DFT results

c-boron nitride, defect pair of the B vacancy and C substituting for B (V_B–C_B), charge 0, spin 1, about Cs symmetry, nucleus: B with 4 N at 1.51 to 1.58 Å, 1.51 Å from the atom with the most spin by DD-PBE0 on HSE06 geometries => isotropic hyperfine parameter a for ¹¹B -8.34 MHz, dipolar hyperfine coupling T of ¹¹B (A∥ = a_iso + 2T) 1.15 MHz, e²qQ/h for ¹¹B -0.52 MHz, Voronoi atomic spin population ρ -0.007 electrons